Task: estimate the r²SCAN result for Sb2SiO5 (1 1 0) (Cmc21, #36).
Answer: IP 5.98 eV

Task: estimate the HSE06 result for BaSc2Se4 (Pnma, #62).
Answer: calculated electronic band gap 1.79 eV

Task: estimate the GGA-PBEsol result for Nb5H4S2 (I4/mmm, #139).
Answer: G-modulus 60 GPa and elastic modulus 160 GPa

Task: estimate the r²SCAN result for Ba3Ta4O12 (Im-3m, #229).
Answer: density 8.33 g cm⁻³, decomposition energy ΔEd (compound minus competing phases) 26 meV atom⁻¹, cohesive energy of the solid 7.00 eV per atom and total DOS at the Fermi energy 0.18 per eV per atom